DFT (r2SCAN) run on CuCaKF6 in Imma finished: nearest neighbours (Cu–F) = 1.87 Å, nearest neighbours (Ca–F) = 2.20 Å, nearest neighbours (K–F) = 2.78 Å
DFT (r2SCAN) run on β-CdP2O6 finished: nearest neighbours (P–O) = 1.48 Å, nearest neighbours (Cd–O) = 2.19 Å
DFT (r2SCAN) run on NiCuAl in Cmcm finished: nearest neighbours (Cu–Cu) = 2.47 Å, nearest neighbours (Ni–Al) = 2.47 Å
DFT (r2SCAN) run on Ra3Pa2O7 in I4/mmm finished: nearest neighbours (Pa–O) = 2.24 Å, nearest neighbours (Ra–O) = 2.65 Å
DFT (r2SCAN) run on In3Y9C2 in P-3m1 finished: nearest neighbours (Y–C) = 2.37 Å, nearest neighbours (Y–In) = 3.47 Å
DFT (r2SCAN) run on Ga2Li2KGe2 in R-3m finished: nearest neighbours (Ga–Ge) = 2.55 Å, nearest neighbours (Li–Ga) = 2.61 Å, nearest neighbours (K–Ge) = 3.45 Å
r²SCAN+rVV10 run on TiCsSbO4 in P21/m finished: nearest neighbours (Ti–O) = 1.78 Å, nearest neighbours (Sb–O) = 1.96 Å, nearest neighbours (Cs–O) = 3.03 Å
DFT (r2SCAN) run on ZrTiB4 in P6/mmm finished: nearest neighbours (B–B) = 1.79 Å, nearest neighbours (Ti–B) = 2.39 Å, nearest neighbours (Zr–B) = 2.54 Å
DFT (r2SCAN) run on Ga3MgY in Cmcm finished: nearest neighbours (Ga–Ga) = 2.40 Å, nearest neighbours (Mg–Ga) = 2.71 Å, nearest neighbours (Y–Ga) = 3.16 Å
r²SCAN+rVV10 run on C10H8Br2N2Zn in P-1 finished: nearest neighbours (H–C) = 1.08 Å, nearest neighbours (N–C) = 1.33 Å, nearest neighbours (N–Zn) = 2.05 Å, nearest neighbours (Zn–Br) = 2.35 Å
DFT (r2SCAN) run on HfPt2Au in P4/mmm finished: nearest neighbours (Pt–Pt) = 2.82 Å, nearest neighbours (Hf–Pt) = 2.83 Å, nearest neighbours (Pt–Au) = 2.84 Å
DFT (r2SCAN) run on AlSrBa in I4mm finished: nearest neighbours (Sr–Al) = 3.40 Å, nearest neighbours (Ba–Al) = 3.57 Å
DFT (r2SCAN) run on Sn2Mn in I4/mcm finished: nearest neighbours (Mn–Mn) = 2.79 Å, nearest neighbours (Mn–Sn) = 2.87 Å
DFT (r2SCAN) run on Pt7Ca3Si2 in R-3m finished: nearest neighbours (Pt–Si) = 2.39 Å, nearest neighbours (Pt–Pt) = 2.76 Å, nearest neighbours (Ca–Si) = 3.20 Å, nearest neighbours (Ca–Pt) = 3.23 Å
DFT (r2SCAN) run on Sn4Cu4Sc3 in Immm finished: nearest neighbours (Cu–Sn) = 2.56 Å, nearest neighbours (Sc–Sn) = 2.95 Å
DFT (r2SCAN) run on AgPt3Pd2 in P4/mmm finished: nearest neighbours (Ag–Ag) = 2.77 Å, nearest neighbours (Pd–Pd) = 2.77 Å, nearest neighbours (Pt–Pt) = 2.77 Å
DFT (r2SCAN) run on Cu8Pd3Y in P3m1 finished: nearest neighbours (Cu–Cu) = 2.37 Å, nearest neighbours (Pd–Cu) = 2.74 Å, nearest neighbours (Y–Cu) = 2.86 Å
r²SCAN+rVV10 run on NpK2SbTe4 in P2/m finished: nearest neighbours (Sb–Te) = 3.11 Å, nearest neighbours (Np–Te) = 3.16 Å, nearest neighbours (K–Te) = 3.47 Å
DFT (r2SCAN) run on Rh2Ni5V2 in P-1 finished: nearest neighbours (Ni–Ni) = 2.43 Å, nearest neighbours (V–Rh) = 2.46 Å, nearest neighbours (V–Ni) = 2.47 Å
r²SCAN+rVV10 run on MnTaSe4 in P2/m finished: nearest neighbours (Mn–Se) = 2.55 Å, nearest neighbours (Ta–Se) = 2.55 Å
DFT (r2SCAN) run on IrGe2 in I4/mcm finished: nearest neighbours (Ge–Ge) = 2.50 Å, nearest neighbours (Ir–Ge) = 2.63 Å
DFT (r2SCAN) run on Ni8B2As in C2/m finished: nearest neighbours (Ni–B) = 2.04 Å, nearest neighbours (Ni–As) = 2.31 Å
DFT (r2SCAN) run on Cu2BiYO2Se2 in P4mm finished: nearest neighbours (Y–O) = 2.26 Å, nearest neighbours (Bi–O) = 2.30 Å, nearest neighbours (Cu–Se) = 2.48 Å
DFT (r2SCAN) run on BiY2SbO8 in Cmmm finished: nearest neighbours (Sb–O) = 1.95 Å, nearest neighbours (Bi–O) = 2.03 Å, nearest neighbours (Y–O) = 2.22 Å